{"compound": "the aqueous conversion of [Hf(H2NSO3)(OH)3(H2O)2] (octahedral, singlet, ligand bound by 1 sulfuryl O) to [Hf(H2NSO3)(OH)3(H2O)3] (capped octahedral, singlet, ligand bound by 1 sulfuryl O)", "system": "balanced by liquid water; ligand, in any protonation state: sulfamate", "method": "ωB97M-V/SMD//B3LYP-D4 with 12 explicit outer waters and a learned potential's vibrations", "remark": "not checked against measurements; unsure by about 10 kJ/mol", "ΔG°(25 °C) [kJ mol⁻¹]": 11.0}
{"compound": "cyclo[C(CH2CH3)(SiH)CHCHCHCH] adsorbed on Ni/Si-terminated NiSi(010) (axes b < a < c)", "method": "RPBE//rev-vdW-DF2", "remark": "the same calculation in rev-vdW-DF2 missed its lab check", "formation energy referenced to gas-phase CH4, SiH4 and H2 [eV]": 7.34}
{"compound": "hexagonal La2O3", "space_group": "P-3m1", "system": "Al on La's site, in its lowest form at each charge", "method": "DD-r2SCAN", "remark": "the supercell may bias an open shell's anisotropy; not checked against measurements", "biaxial strain coefficient of the formation energy ((001) plane, tensile strain positive) in charge state +1, Fermi energy at the valence-band maximum [meV/%]": 224, "strain derivative of the defect formation energy for uniaxial stress along [100] (tensile strain positive), charge state +1, EF at the VBM, minimum over defect orientations [meV/%]": 7, "max ∂E_form/∂ε for [100] uniaxial stress, tension positive, maximum taken over orientations, charge state q = +1, εF = VBM [meV/%]": 61}
{"compound": "ML WS2", "system": "recoil ejection of S from the surface, S knocked outward at 0° to the surface normal, no atom higher, 3 S-W bonds to the substrate, 1.39 nm² supercell at 0 K", "method": "r2SCAN+rVV10 on r2SCAN geometries", "remark": "not checked against measurements", "unrelaxed binding energy of S (cost of removal as a neutral atom, all atoms fixed) [eV]": 6.49}